DFT results

- amorphous HfO<sub>2</sub> with 6.7 OH/nm², reaction [C6H4FN]H* + Hf(NMe2)4 → [C6H4FN]Hf(NMe2)3* + HNMe2 (Hf(NMe2)4 = tetrakis(dimethylamido)hafnium) at a full inhibitor layer of FC6H4NH2 (bound by FC6H4NH2 + OH* → C6H5NF* + H2O; 3.3 per nm²), less one molecule per cell,, 1.19 nm² cell: HSE06-D3(BJ)//r2SCAN+rVV10 (remark: not checked against measurements; one patch of a glass that a learned potential made) transition-state energy (relative to the separated reactants) -0.18 eV, activation barrier (from the adsorbed state) 1.13 eV